{"compound": "NaCl-type YbSe", "method": "HSE", "energy of formation [eV per atom]": -2.16, "experiment": "formation enthalpy = -443.9 kJ/mol (298 K, mean of second and third law, EuSe thermal functions used, Knudsen weight loss)"}
{"compound": "wolframite InTaO4", "space_group": "P2/c", "method": "revPBE+D3", "energy of formation [eV per atom]": -2.28}
{"compound": "NdN", "space_group": "Fm-3m", "method": "LAK", "energy of formation [eV per atom]": -1.48, "experiment": "formation enthalpy = -73 kcal/mol (NaCl type)"}
{"compound": "geikielite (MgTiO3)", "method": "revTPSS", "energy of formation [eV per atom]": -3.01, "experiment": "formation enthalpy = -1571.1 kJ/mol (298 K)"}
{"compound": "cubic TaN", "method": "r2SCAN, corrected for spin-orbit coupling", "energy of formation [eV per atom]": -0.95, "experiment": "TaN (hexagonal): formation enthalpy = -252.5 kJ/mol"}
{"compound": "Nb2CAs MAX phase", "method": "HSEsol", "energy of formation [eV per atom]": -0.85}
{"compound": "Ta4AlC3 MAX phase", "method": "BEEF-vdW", "energy of formation [eV per atom]": -0.49}
{"compound": "LiBO2", "space_group": "P21/c", "method": "HSE", "energy of formation [eV per atom]": -2.48, "experiment": "formation enthalpy = -246.7 kcal/mol (298 K)"}